Formula & Space group & Method & Remark & Result & experimental value \\
\hline
barium tantalum vanadium oxide (Ba4TaV3O12) & Immm & DFT-r2SCAN & the magnetic order is undecided & largest atomic moment 1.23 μB; magnetisation 0.00 T & - \\
iron palladium sulfide (Fe2PdS4) & R-3m & r²SCAN+rVV10 & the magnetic order is undecided & largest atomic moment 1.65 μB; magnetisation 0.40 T; size of the spin polarisation at Fermi level 66 %; lead of parallel spins over the best other order 3 meV per magnetic atom & - \\
niobium manganese iron silicide (Nb2Mn2Fe2Si5) & Ibam & DFT-r2SCAN & - & largest atomic moment 2.49 μB; magnetisation 0.00 T; size of the spin polarisation at Fermi level 0.00 %; lead of parallel spins over the best other order -43 meV per magnetic atom & - \\
Ga2TiO4Se & C2 & r²SCAN+U+rVV10 & - & largest atomic moment 0.65 μB; magnetisation 0.00 T; lead of parallel spins over the best other order -6 meV per magnetic atom & - \\
GeV3OS4 & P2 & r²SCAN+rVV10 & - & largest atomic moment 1.85 μB; magnetisation 0.00 T; size of the spin polarisation at Fermi level 0.00 %; lead of parallel spins over the best other order -120 meV per magnetic atom & - \\
barium copper mercury oxide (Ba2CuHgO4) & P4/mmm & DFT-r2SCAN & - & largest atomic moment 0.48 μB; magnetisation 0.00 T; lead of parallel spins over the best other order -52 meV per magnetic atom & - \\
barium cobalt ruthenium oxide (BaCo4RuO7) & Cc & r²SCAN+U & the magnetic order is undecided & largest atomic moment 2.42 μB; magnetisation 0.29 T & - \\
molybdenum chromium silicide (Mo2CrSi2) & P4/mbm & DFT-PBEsol & - & largest atomic moment 1.95 μB; magnetisation 0.00 T; size of the spin polarisation at Fermi level 0.00 %; lead of parallel spins over the best other order -82 meV per magnetic atom & - \\
gadolinium uranium hafnium oxide (Gd2UHfO8) & Pmm2 & DFT-r2SCAN & - & largest atomic moment 6.87 μB; magnetisation 0.00 T; lead of parallel spins over the best other order -2 meV per magnetic atom & - \\
Cr3TeSe2 & Cmcm & r²SCAN+rVV10 & - & largest atomic moment 3.72 μB; magnetisation 1.14 T; size of the spin polarisation at Fermi level 100 %; lead of parallel spins over the best other order 31 meV per magnetic atom & - \\
iron nickel boride (FeNiB) & Fmmm & DFT-r2SCAN & - & largest atomic moment 2.47 μB; magnetisation 1.07 T; size of the spin polarisation at Fermi level 19 %; lead of parallel spins over the best other order 5 meV per magnetic atom & - \\
Mn2GeWO6 & P21/c & r²SCAN+U & - & largest atomic moment 4.17 μB; magnetisation 0.89 T; lead of parallel spins over the best other order -62 meV per magnetic atom & - \\
Mn2NF & Cmmm & DFT-r2SCAN & - & largest atomic moment 4.27 μB; magnetisation 0.01 T; size of the spin polarisation at Fermi level 11 %; lead of parallel spins over the best other order -187 meV per magnetic atom & - \\
nickel chromium telluride (Ni2Cr3Te6) & P-31m & r²SCANh & the magnetic order is undecided & largest atomic moment 3.45 μB; magnetisation 0.00 T; lead of parallel spins over the best other order -28 meV per magnetic atom & - \\
nickel platinum oxide (Ni3PtO5) & Pm & r²SCAN+U & - & largest atomic moment 1.66 μB; magnetisation 0.00 T; lead of parallel spins over the best other order -100.5 meV per magnetic atom & - \\
iron palladium fluoride (FePdF4) & P-3 & r²SCAN+U & - & largest atomic moment 4.08 μB; magnetisation 0.22 T; size of the spin polarisation at Fermi level 2 %; lead of parallel spins over the best other order -97 meV per magnetic atom & - \\
KGdYCl4 & P1 & DFT-r2SCAN & the magnetic order is undecided & largest atomic moment 7.21 μB; magnetisation 0.22 T; lead of parallel spins over the best other order -31 meV per magnetic atom & - \\
Ti3Nb2Mn6Sn & P-3m1 & DFT-r2SCAN & - & largest atomic moment 2.86 μB; magnetisation 0.00 T; size of the spin polarisation at Fermi level 0.00 % & - \\
(H3O)Fe2O(AsF6)4F & Pmc21 & r²SCAN+U+rVV10 & - & largest atomic moment 3.77 μB; magnetisation 0.00 T; lead of parallel spins over the best other order -175 meV per magnetic atom & - \\
strontium iron antimonide (SrFe6Sb) & P-1 & DFT-r2SCAN & the magnetic order is undecided & largest atomic moment 2.90 μB; size of the spin polarisation at Fermi level 65 %; lead of parallel spins over the best other order 0.0 meV per magnetic atom & - \\
Ni2MnGeO6 & Pna21 & r²SCAN+U & - & largest atomic moment 2.50 μB; magnetisation 0.00 T; lead of parallel spins over the best other order -16 meV per magnetic atom & - \\
strontium nickel indium oxide (SrNiIn2O5) & Pbam & r²SCAN+U & the magnetic order is undecided & largest atomic moment 1.70 μB; magnetisation 0.00 T; lead of parallel spins over the best other order -0.4 meV per magnetic atom & - \\
titanium iron boride (Ti2FeB6) & P6/mmm & DFT-r2SCAN & - & largest atomic moment 2.16 μB; magnetisation 0.32 T; size of the spin polarisation at Fermi level 72 %; lead of parallel spins over the best other order 31 meV per magnetic atom & - \\
yttrium tantalum telluride (Y2TaTe5) & P63/mmc & r²SCAN+rVV10 & the magnetic order is undecided & largest atomic moment 0.78 μB; magnetisation 0.05 T; size of the spin polarisation at Fermi level 97 %; lead of parallel spins over the best other order 0.0 meV per magnetic atom & - \\
BiNiO2F & Cm & HSE06+D3 & - & largest atomic moment 1.69 μB; magnetisation 0.00 T; lead of parallel spins over the best other order -53 meV per magnetic atom & - \\
iron zirconium sulfide (Fe2ZrS7) & Pmn21 & r²SCAN+rVV10 & - & largest atomic moment 2.95 μB; magnetisation 0.00 T; lead of parallel spins over the best other order -144 meV per magnetic atom & - \\
TiTa4Se5S3 & P63mc & r²SCAN+rVV10 & the magnetic order is undecided & largest atomic moment 0.65 μB; magnetisation 0.00 T; size of the spin polarisation at Fermi level 0.00 % & - \\
manganese oxide (MnO) & R-3m & DFT-HSE06 & - & largest atomic moment 4.24 μB; magnetisation 0.00 T; lead of parallel spins over the best other order -109 meV per magnetic atom & MnO (Fm-3m): ordered moment = 4.79 μB (for Mn) \\
KSrNi2Ti8N12 & C2/m & DFT-r2SCAN & the magnetic order is undecided & largest atomic moment 0.78 μB; magnetisation 0.07 T; size of the spin polarisation at Fermi level 50 %; lead of parallel spins over the best other order 0.0 meV per magnetic atom & - \\
nickel rhodium oxide (Ni2Rh2O5) & P321 & r²SCAN+U & - & largest atomic moment 1.65 μB; magnetisation 0.00 T; lead of parallel spins over the best other order -73 meV per magnetic atom & - \\
double perovskite La2FeIrO6 & - & r²SCAN+U & - & largest atomic moment 3.91 μB; magnetisation 0.00 T; lead of parallel spins over the best other order -10 meV per magnetic atom & - \\
scandium vanadium cobalt boride (ScVCoB6) & P2/m & DFT-r2SCAN & - & largest atomic moment 0.77 μB; magnetisation 0.00 T; size of the spin polarisation at Fermi level 0.00 %; lead of parallel spins over the best other order -9 meV per magnetic atom & - \\